| Crystal | System | Functional | Remark | Result |
|---|---|---|---|---|
| a-HfO2 (6.7 OH nm⁻²) bearing O-Ru(dmpd)* from O-H* + Ru(dmpd)2 → O-Ru(dmpd)* + Hdmpd | H2 adsorbed, 1.19 nm² cell | transition-state theory on r2SCAN+rVV10 | not checked against measurements; one patch of a glass that a learned potential made; the precursor's own reaction is doubtful | Arrhenius activation energy Ea,des for desorption of the intact molecule, T = 250 °C 0.30 eV; log10 of the desorption prefactor of the molecularly adsorbed species in s⁻¹ at 250 °C 15.5; log10 of the first-order rate constant for molecular desorption in s⁻¹ at 150 °C 11.9; log10 of the first-order rate constant for molecular desorption in s⁻¹ at 250 °C 12.6; log10 of the first-order rate constant for molecular desorption in s⁻¹ at 350 °C 13.0 |
| a-SiO2 (4.1 OH/nm²) | reaction O-H* + GaCl3 → O-GaCl2* + HCl at a full inhibitor layer of (dimethylamino)trimethylsilane (bound by SiMe3(NMe2) + H* → SiC3H9* + C2H7N; 2.8 per nm²), less one molecule per cell,, 1.45 nm² cell, gas at 10 Pa | transition-state theory on r2SCAN+rVV10 | not checked against measurements; one patch of a glass that a learned potential made; the slab has a lower form; with estimated vibrations | Arrhenius activation energy Ea with the adsorbed state as initial state, T = 250 °C 0.80 eV; log10 of the first-order pre-exponential factor for reaction of the adsorbed species in s⁻¹ at 250 °C 13.1; log10 of the rate constant from the adsorbed state in s⁻¹ at 250 °C 5.4; common logarithm of the rate coefficient for the reverse process (per second) at 250 °C 9.6; Ea for desorption of the gaseous product (Arrhenius, 250 °C) 0.38 eV; log10 of the prefactor of desorption of the gaseous product in s⁻¹ at 250 °C 15.5 |